Computed values

[r2SCAN+U] Na2SrVO(PO4)2 (space group Pnma, #62): saturation magnetisation μ_0M_s = 0.065 T
[DFT-r2SCAN] Li2NpPuN4 (space group I-4m2): density of states effective mass for electrons = 3.3 m_0, N_c at 300 K = 1.5e+20 cm⁻³, energy offset of the next same-spin conduction band = 0.20 eV, energy separation to the opposite-spin conduction band minimum = 0.92 eV, effective hole mass = 0.47 m_0, m_h* (DOS) = 0.52 m_0
[r2SCAN + SOC] Ni9CuSn2 (space group P4/mmm, #123): orbital moment μ_L of Cu for spins parallel to the c axis = 0.005 μ_B, m_orb(Cu) for M ∥ a = 0.003 μ_B
[DFT-r2SCAN] Cu2AsS4 (space group I-42m, #121): g(E_F) = 0.81 per eV per atom